DFT results

cubic double perovskite Ba2ZnWO6 by PBE+U -> static dielectric constant 42; vs lab value: static permittivity = 29.1 (ceramic, at 6.8 GHz, sintered at 1330 C)